Simulation summary

DFT (PBEsol) run on BaVCl₆ (R3̄, no. 148) finished: ΔEf = -1.7 eV atom⁻¹
DFT (LDA) run on Mg₄RuCu₃ (P4/mmm, no. 123) (remark: doubtful: it includes the strain energy of another functional's geometry) finished: ΔEf = 0.0 eV atom⁻¹
DFT (PBEsol) run on AuAlSiO₄ (I4̄, no. 82) finished: ΔEf = -2.1 eV atom⁻¹
vdW-DF-cx run on Sc₄ZrAg₅ (P4/mmm, no. 123) (remark: doubtful: it includes the strain energy of another functional's geometry) finished: ΔEf = -0.2 eV atom⁻¹
TM run on Mg₃Hg₃Se₅Te (P3m1, no. 156) finished: ΔEf = -0.6 eV atom⁻¹
DFT (r2SCAN) run on La₃POS₂ (C2/m, no. 12) finished: ΔEf = -2.5 eV atom⁻¹
DFT (r2SCAN) run on AgAuIn₈ (C222, no. 21) finished: ΔEf = -0.1 eV atom⁻¹
mBEEF run on IrAsF₆ (R3̄, no. 148) finished: ΔEf = -1.7 eV atom⁻¹
BEEF-vdW run on ordered In₀.₅Ga₀.₅Se₀.₁₂₅S₀.₁₂₅Te₀.₇₅ (Pm, no. 6) (remark: doubtful: it includes the strain energy of another functional's geometry) finished: ΔEf = -0.2 eV atom⁻¹
PET-OMat-S (machine-learned potential) run on ZrSi2 (P6422) finished: ΔEf = -0.5 eV atom⁻¹ [experiment: ZrSi2 (orthorhombic, Cmcm): formation enthalpy = -159.4 kJ/mol (298 K)]
RPA@PBEsol run on Hf₃TaMn₄ (P4/mmm, no. 123) (remark: doubtful: it includes the strain energy of another functional's geometry) finished: ΔEf = -0.1 eV atom⁻¹
hybrid DFT (HSE06) run on SnGe3O4 (R-3m) (remark: doubtful: it includes the strain energy of another functional's geometry) finished: ΔEf = -0.8 eV atom⁻¹
DFT (PBEsol) run on Ni₂ZnSi₂ (C2/m, no. 12) finished: ΔEf = -0.3 eV atom⁻¹
WC run on ordered Sn₀.₅Ge₀.₅As (I4̄2d, no. 122) finished: ΔEf = 0.1 eV atom⁻¹
PET-OMat-S (machine-learned potential) run on Ag₂ZnAlTe₄ (Aem2, no. 39) finished: ΔEf = -0.3 eV atom⁻¹
DFT (PBEsol) run on TaNbIr (Fmmm, no. 69) finished: ΔEf = -0.4 eV atom⁻¹
DFT (r2SCAN) run on Ru₅Si₃ (Cmmm, no. 65) finished: ΔEf = -0.3 eV atom⁻¹
DFT (r2SCAN) run on Y2Ni4InSi3 (P-4m2) finished: ΔEf = -0.7 eV atom⁻¹
DFT (r2SCAN) run on CdCu₇S₅Se₃ (P3m1, no. 156) finished: ΔEf = -0.3 eV atom⁻¹
DFT (LDA) run on TaNi2Si2 (I4/mmm) (remark: doubtful: it includes the strain energy of another functional's geometry) finished: ΔEf = -0.6 eV atom⁻¹
hybrid DFT (HSE06) run on RbLiGeF₆ (P312, no. 149) finished: ΔEf = -2.9 eV atom⁻¹
DFT (r2SCAN) run on MnCo4Fe4 (I4/mmm) (remark: doubtful: it relaxed to a cell whose proportions differ from the given one's by over 8%) finished: ΔEf = 0.0 eV atom⁻¹
SCAN run on YScTe (P4/nmm, no. 129) (remark: doubtful: it includes the strain energy of another functional's geometry) finished: ΔEf = -1.0 eV atom⁻¹
AM05 run on CdSnSTe (I-4m2) finished: ΔEf = -0.3 eV atom⁻¹